First-principles data

According to r²SCAN, a (010) slab of RhCu5Al6 in #65 (6.3 Å thin film) has a mean nearest-neighbour distance of 2.550 Å, a z_max − z_min of the slab's atomic positions of 4.289 Å and a shortest interatomic contact of 2.543 Å.
According to GGA-PBEsol, a (001) slab of Ta2WMo8 in #12 (6.8 Å thin film) has an E_vac − EF of 3.86 eV.